Calculated properties

Be<sub>2</sub>CaGe<sub>2</sub> in P4/nmm, tetragonal, neutral vacant beryllium site (Va<sub>Be</sub>) (4-fold site), 30-site supercell by DFT (PBEsol) -> density of states within about 0.4 eV of the Fermi level 0.217 states/eV per atom
CuCaP in P6<sub>3</sub>/mmc, hexagonal by DFT (PBE) -> density of states within about 0.4 eV of the Fermi level 0.118 states/eV per atom
Ga<sub>3</sub>P<sub>2</sub>As(11-20) slab in P3m1, trigonal, 7.8 Å thick film by HSE06@PBE -> computed smallest direct gap 2.230 eV
Au<sub>2</sub>P<sub>3</sub>TeI<sub>2</sub> in Pm, monoclinic by PET-OMat-S (machine-learned potential) -> volume 27 Å³/atom